Simulation summary

According to GGA-PBEsol, a neutral Sb vacancy (4-fold site) in La$_2$Pd$_4$AuSb$_3$ in #115 (30-atom supercell) has a density of states within about 0.4 eV of the Fermi level of 0.559 states/eV per atom.
According to HSE, In substituting for Ga in SrGaSi in P-6m2 (1 in 8) has a density of states within about 0.4 eV of the Fermi level of 0.306 states/eV per atom.